Calculated properties

Formula  Case  Method  Remark  Result
pair of neutral V and Pd atoms in vacuum  lowest electronic state found, relative to the separated-atom limit  scalar-relativistic MP2  not checked against measurements  interatomic potential at 1.3 Å 22.69 eV; interatomic potential at 1.6 Å 2.294 eV
pair of neutral H and Cl atoms in vacuum  lowest electronic state found, relative to the separated-atom limit  scalar-relativistic LDA  not checked against measurements  interatomic potential at 0.25 Å 284.9 eV; interatomic potential at 0.3 Å 201.6 eV; interatomic potential at 0.35 Å 147.1 eV; interatomic potential at 0.4 Å 108.6 eV; interatomic potential at 0.45 Å 80.21 eV; interatomic potential at 0.5 Å 58.91 eV
pair of neutral H and V atoms in vacuum  lowest electronic state found, relative to the separated-atom limit  scalar-relativistic LDA  not checked against measurements  interatomic potential at 0.6 Å 36.82 eV; interatomic potential at 0.7 Å 21.29 eV; interatomic potential at 0.8 Å 12.30 eV; interatomic potential at 0.9 Å 6.729 eV; interatomic potential at 1 Å 3.115 eV; interatomic potential at 1.1 Å 0.730 eV
pair of neutral Cs and Pb atoms in vacuum  lowest electronic state found, relative to the separated-atom limit  scalar-relativistic MP2  not checked against measurements; lacks spin-orbit coupling, which matters here  interatomic potential at 2 Å 10.35 eV; interatomic potential at 2.2 Å 5.040 eV; interatomic potential at 2.4 Å 2.294 eV; interatomic potential at 2.6 Å 0.809 eV; interatomic potential at 2.8 Å -0.324 eV; interatomic potential at 3 Å -0.953 eV
pair of neutral Rb and In atoms in vacuum  lowest electronic state found, relative to the separated-atom limit  scalar-relativistic LDA  not checked against measurements  interatomic potential at 0.3 Å 10716.3 eV; interatomic potential at 0.35 Å 7310.3 eV; interatomic potential at 0.4 Å 5141.3 eV; interatomic potential at 0.45 Å 3623.1 eV; interatomic potential at 0.5 Å 2633.8 eV; interatomic potential at 0.6 Å 1505.9 eV
pair of neutral He and Zr atoms in vacuum  lowest electronic state found, relative to the separated-atom limit  scalar-relativistic CCSD(T)  not checked against measurements  interatomic potential at 2.2 Å 0.412 eV; interatomic potential at 2.4 Å 0.346 eV
pair of neutral F and Sc atoms in vacuum  lowest electronic state found, relative to the separated-atom limit  scalar-relativistic ωB97M-V  not checked against measurements  interatomic potential at 0.125 Å 9526.1 eV; interatomic potential at 0.15 Å 6978.2 eV; interatomic potential at 0.2 Å 4046.1 eV; interatomic potential at 0.25 Å 2524.2 eV; interatomic potential at 0.3 Å 1678.8 eV; interatomic potential at 0.35 Å 1180.7 eV
pair of neutral Mo and Ba atoms in vacuum  lowest electronic state found, relative to the separated-atom limit  scalar-relativistic r2SCAN  not checked against measurements  interatomic potential at 0.8 Å 648.6 eV; interatomic potential at 0.9 Å 412.8 eV; interatomic potential at 1 Å 269.3 eV; interatomic potential at 1.1 Å 175.7 eV; interatomic potential at 1.2 Å 116.2 eV; interatomic potential at 1.3 Å 76.34 eV
pair of neutral N and Hf atoms in vacuum  lowest electronic state found, relative to the separated-atom limit  scalar-relativistic MP2  not checked against measurements  interatomic potential at 0.5 Å 748.3 eV; interatomic potential at 0.6 Å 411.4 eV; interatomic potential at 0.7 Å 230.4 eV
pair of neutral Be and Na atoms in vacuum  lowest electronic state found, relative to the separated-atom limit  scalar-relativistic CCSD(T)  not checked against measurements  interatomic potential at 1.2 Å 8.902 eV; interatomic potential at 1.3 Å 7.004 eV; interatomic potential at 1.4 Å 5.579 eV; interatomic potential at 1.5 Å 4.448 eV; interatomic potential at 1.6 Å 3.528 eV; interatomic potential at 1.8 Å 2.176 eV
pair of neutral Cu and W atoms in vacuum  lowest electronic state found, relative to the separated-atom limit  scalar-relativistic LDA  not checked against measurements  interatomic potential at 0.8 Å 411.4 eV; interatomic potential at 0.9 Å 240.5 eV
pair of neutral Mg and Kr atoms in vacuum  lowest electronic state found, relative to the separated-atom limit  scalar-relativistic Hartree-Fock  not checked against measurements  interatomic potential at 0.2 Å 8269.8 eV; interatomic potential at 0.25 Å 5189.4 eV; interatomic potential at 0.3 Å 3395.8 eV; interatomic potential at 0.35 Å 2311.4 eV; interatomic potential at 0.4 Å 1638.2 eV; interatomic potential at 0.45 Å 1205.2 eV
pair of neutral Rh and Ba atoms in vacuum  lowest electronic state found, relative to the separated-atom limit  scalar-relativistic Hartree-Fock  not checked against measurements  interatomic potential at 0.35 Å 9208.0 eV; interatomic potential at 0.4 Å 6388.4 eV; interatomic potential at 0.45 Å 4622.4 eV; interatomic potential at 0.5 Å 3426.7 eV; interatomic potential at 0.6 Å 1937.6 eV; interatomic potential at 0.7 Å 1124.9 eV
an isolated pair of neutral Na and Te atoms  lowest electronic state found, relative to the separate atoms  scalar-relativistic Hartree-Fock  not checked against measurements  interatomic potential at 0.25 Å 6299.3 eV; interatomic potential at 0.3 Å 4183.9 eV; interatomic potential at 0.35 Å 2923.8 eV; interatomic potential at 0.45 Å 1502.0 eV; interatomic potential at 0.5 Å 1107.6 eV; interatomic potential at 0.6 Å 643.2 eV
an isolated pair of neutral K and Ni atoms  lowest electronic state found, relative to the separate atoms  scalar-relativistic ωB97M-V  not checked against measurements  interatomic potential at 0.5 Å 1014.1 eV; interatomic potential at 0.6 Å 540.3 eV; interatomic potential at 0.7 Å 294.4 eV; interatomic potential at 0.8 Å 169.7 eV; interatomic potential at 0.9 Å 102.9 eV; interatomic potential at 1 Å 64.38 eV
pair of neutral Li and S atoms in vacuum  lowest electronic state found, relative to the separated-atom limit  scalar-relativistic Hartree-Fock  not checked against measurements  interatomic potential at 0.25 Å 809.8 eV; interatomic potential at 0.3 Å 573.0 eV; interatomic potential at 0.35 Å 412.4 eV; interatomic potential at 0.4 Å 299.8 eV; interatomic potential at 0.45 Å 220.2 eV; interatomic potential at 0.5 Å 163.6 eV
pair of neutral Ti and Rb atoms in vacuum  lowest electronic state found, relative to the separated-atom limit  scalar-relativistic ωB97M-V  not checked against measurements  interatomic potential at 0.25 Å 8670.2 eV; interatomic potential at 0.3 Å 5694.8 eV; interatomic potential at 0.35 Å 3963.4 eV; interatomic potential at 0.4 Å 2719.8 eV; interatomic potential at 0.45 Å 1919.8 eV; interatomic potential at 0.5 Å 1401.8 eV
an isolated pair of neutral Sb and La atoms  lowest electronic state found, relative to the separate atoms  scalar-relativistic MP2  not checked against measurements  interatomic potential at 1.8 Å 15.78 eV; interatomic potential at 2 Å 5.729 eV; interatomic potential at 2.2 Å 0.565 eV; interatomic potential at 2.4 Å -1.960 eV; interatomic potential at 2.6 Å -2.931 eV
pair of neutral Cd and Os atoms in vacuum  lowest electronic state found, relative to the separated-atom limit  scalar-relativistic PBE0  not checked against measurements  interatomic potential at 0.4 Å 8093.1 eV; interatomic potential at 0.45 Å 5597.3 eV; interatomic potential at 0.5 Å 3985.5 eV; interatomic potential at 0.6 Å 2174.7 eV; interatomic potential at 0.7 Å 1246.5 eV; interatomic potential at 0.8 Å 728.9 eV
an isolated pair of neutral Mo and Bi atoms  lowest electronic state found, relative to the separate atoms  scalar-relativistic CCSD(T)  not checked against measurements  interatomic potential at 0.5 Å 3992.2 eV; interatomic potential at 0.6 Å 2219.4 eV; interatomic potential at 0.7 Å 1297.7 eV; interatomic potential at 0.8 Å 773.7 eV; interatomic potential at 0.9 Å 476.2 eV; interatomic potential at 1 Å 304.3 eV
pair of neutral C and Os atoms in vacuum  lowest electronic state found, relative to the separated-atom limit  scalar-relativistic MP2  not checked against measurements  interatomic potential at 0.5 Å 689.8 eV; interatomic potential at 0.6 Å 381.4 eV
free pair of neutral sulfur atoms  lowest electronic state found, relative to the separated-atom limit  scalar-relativistic Hartree-Fock  not checked against measurements  interatomic potential at 1 Å 72.93 eV; interatomic potential at 1.1 Å 45.44 eV; interatomic potential at 1.2 Å 26.82 eV; interatomic potential at 1.3 Å 14.73 eV; interatomic potential at 1.4 Å 7.129 eV; interatomic potential at 1.5 Å 2.499 eV
an isolated pair of neutral H and Sn atoms  lowest electronic state found, relative to the separate atoms  scalar-relativistic Hartree-Fock  not checked against measurements  interatomic potential at 0.6 Å 68.06 eV; interatomic potential at 0.7 Å 41.94 eV; interatomic potential at 0.8 Å 26.56 eV; interatomic potential at 0.9 Å 16.79 eV; interatomic potential at 1 Å 10.27 eV; interatomic potential at 1.1 Å 5.778 eV
pair of neutral Be and Sn atoms in vacuum  lowest electronic state found, relative to the separated-atom limit  scalar-relativistic CCSD(T)  not checked against measurements  interatomic potential at 0.125 Å 9142.5 eV; interatomic potential at 0.15 Å 6664.2 eV; interatomic potential at 0.2 Å 3960.9 eV; interatomic potential at 0.25 Å 2517.6 eV; interatomic potential at 0.3 Å 1661.1 eV; interatomic potential at 0.35 Å 1139.0 eV
pair of neutral He and Mg atoms in vacuum  lowest electronic state found, relative to the separated-atom limit  scalar-relativistic ωB97M-V  not checked against measurements  interatomic potential at 0.25 Å 395.7 eV; interatomic potential at 0.3 Å 273.4 eV; interatomic potential at 0.35 Å 200.3 eV; interatomic potential at 0.4 Å 154.1 eV; interatomic potential at 0.45 Å 122.3 eV; interatomic potential at 0.5 Å 98.43 eV
pair of neutral N and Nb atoms in vacuum  lowest electronic state found, relative to the separated-atom limit  scalar-relativistic MP2  not checked against measurements; less sure, as one determinant describes the pair poorly  interatomic potential at 0.8 Å 112.6 eV
an isolated pair of neutral Ne and V atoms  lowest electronic state found, relative to the separate atoms  scalar-relativistic PBE0  not checked against measurements  interatomic potential at 1.5 Å 4.922 eV; interatomic potential at 1.6 Å 3.060 eV; interatomic potential at 1.8 Å 1.211 eV; interatomic potential at 2 Å 0.522 eV; interatomic potential at 2.2 Å 0.259 eV; interatomic potential at 2.4 Å 0.147 eV
pair of neutral Sc and Te atoms in vacuum  lowest electronic state found, relative to the separated-atom limit  scalar-relativistic PBE0  not checked against measurements  interatomic potential at 1.2 Å 80.14 eV; interatomic potential at 1.3 Å 54.00 eV; interatomic potential at 1.4 Å 36.68 eV; interatomic potential at 1.5 Å 24.69 eV; interatomic potential at 1.6 Å 15.89 eV; interatomic potential at 1.8 Å 5.092 eV
an isolated pair of neutral Ti and Bi atoms  lowest electronic state found, relative to the separate atoms  scalar-relativistic ωB97M-V  not checked against measurements  interatomic potential at 0.7 Å 784.7 eV; interatomic potential at 0.8 Å 476.9 eV; interatomic potential at 0.9 Å 304.1 eV; interatomic potential at 1 Å 200.7 eV
pair of neutral Y and Hf atoms in vacuum  lowest electronic state found, relative to the separated-atom limit  scalar-relativistic CCSD(T)  not checked against measurements; lacks spin-orbit coupling, which matters here  interatomic potential at 1.1 Å 140.9 eV; interatomic potential at 1.2 Å 91.29 eV; interatomic potential at 1.3 Å 59.61 eV; interatomic potential at 1.4 Å 39.05 eV; interatomic potential at 1.5 Å 25.31 eV; interatomic potential at 1.6 Å 16.15 eV
an isolated pair of neutral F and Ne atoms  lowest electronic state found, relative to the separate atoms  scalar-relativistic PBE0  not checked against measurements  interatomic potential at 1.3 Å 5.814 eV; interatomic potential at 1.4 Å 3.573 eV; interatomic potential at 1.5 Å 2.193 eV; interatomic potential at 1.6 Å 1.344 eV; interatomic potential at 1.8 Å 0.501 eV; interatomic potential at 2 Å 0.181 eV
pair of neutral C and Al atoms in vacuum  lowest electronic state found, relative to the separated-atom limit  scalar-relativistic MP2  not checked against measurements  interatomic potential at 0.07 Å 10150.6 eV; interatomic potential at 0.1 Å 6034.3 eV; interatomic potential at 0.125 Å 4237.8 eV; interatomic potential at 0.15 Å 3128.0 eV; interatomic potential at 0.2 Å 1899.3 eV; interatomic potential at 0.25 Å 1260.1 eV